Calculated properties

compound & space group & case & method & remark & result \\
\hline
Al_Zn with added H near the a-HfO$_2$/a-InGaZn$_4$O$_7$ interface & - & distance from interface 1 into the amorphous InGaZn$_4$O$_7$: 0.1 Å & DFT-HSE06 & one site in one model; binding against interstitial H probably comes from the glass's unlike sites, not an attraction; not checked against measurements & energy to release H to an interstitial site 5.8 Å into amorphous InGaZn$_4$O$_7$, Fermi level at mid-gap of amorphous InGaZn$_4$O$_7$ 0.47 eV \\
attack of OH⁻, accompanied by N(CH$_3$)$_4$⁺, that cleaves the Si–O bond of Si(OH)$_3$-OSiH$_3$ (a molecular model of SiO$_2$) in water & - & explicit solvation by 3 extra waters, 1 molar etchant in preassociated form, associative channel & r2SCAN-D4/SMD//B3LYP-D4 & this method missed its lab check & ΔG(separated reactants → reactant complex) at 25 °C -26.8 kJ mol⁻¹; activation free energy from the separated reactants to the first transition state (Si–O bond formation) at 25 °C 26.6 kJ mol⁻¹; free energy ΔG of the reaction intermediate referenced to infinitely separated reactants (adduct, 25 °C) 4.8 kJ mol⁻¹; Gibbs free energy change ΔG on going from the separated reactants to the second TS (Si–O scission) at 25 °C 20.6 kJ mol⁻¹; relative free energy of the product complex (PC) at 25 °C, with the sum of the isolated reactants set to zero -32.6 kJ mol⁻¹ \\
TiSi$_2$ & Fddd, #70 & randomly placed Si vacancies, c = 11.9/100 per lattice site, or 18% relative to Si sites only & DFT-PBEsol & the lattice partly rebuilt itself on relaxing; a cell changed shape, which a film might not allow; not fully relaxed & crystal density 4.00 g cm⁻³; (V − V$_{perfect}$)/V$_{perfect}$ at equal number of lattice sites (uncertainty ≥ 0.5 pp) -5.5 % \\
MoF5 adsorbed on Mo/N-terminated β-Mo2N(001) & - & - & optB88-vdW//rev-vdW-DF2 & the same calculation in rev-vdW-DF2 missed its lab check on binding energies & harmonic-oscillator adsorption free energy at 10 Pa, 200 °C -3.98 eV; harmonic-oscillator adsorption free energy at 10 Pa, 300 °C -3.66 eV; harmonic-oscillator adsorption free energy at 10 Pa, 400 °C -3.35 eV \\
suspended 2-cation-layer-thick TiO$_2$ membrane cut parallel to the (001) plane of anatase (I41/amd) & - & unpassivated & HSE06 on r2SCAN+rVV10 geometries & not checked against measurements; the k-mesh can miss a band edge & VBM depth below the mean vacuum level of the two faces 7.66 eV; electron affinity averaged over both surfaces 3.39 eV; calculated bandgap (counting any surface states) 4.3 eV \\
HCl adsorbed on the clean Cu(110) surface & - & molecularly adsorbed at 0.93 per nm² & rev-vdW-DF2 & at best metastable, as a reacted form is lower in r2SCAN+rVV10 & shortest adsorbate–surface Cl–Cu distance 2.53 Å \\
non-crystalline MgSiO$_3$ & - & reaction Si-O + NH3 → Si-NH2 + H-O of one molecule with one Si-O bond, at one 1.65 Å bond picked for a low transition state, with the attacked Si bonded to 4 O, and the leaving O to 1 Si and 2 Mg at angles of 93° and 113° to the bond, in the product & r2SCAN+rVV10 & a learned potential made the glass; other bonds change too & Bader atomic charge Q of the attacked silicon centre 3.19 e; QTAIM charge of the leaving O atom -1.40 e; AIM charge on the nitrogen atom from the reactant molecule -1.70 e; partial charge (Bader) on the transferred H 0.59 e \\
wurtzite AlN co-doped with Ca (8.33% of cation sites) and Zr (8.33% of cation sites) & - & (0001) film, equibiaxial strain -1%, one SQS realization, cell contents Al$_{40}$Ca$_4$Zr$_4$N$_{48}$ & r2SCAN+rVV10 & not checked against measurements & c-axis longitudinal speed of sound under open-circuit conditions 9.71 km/s \\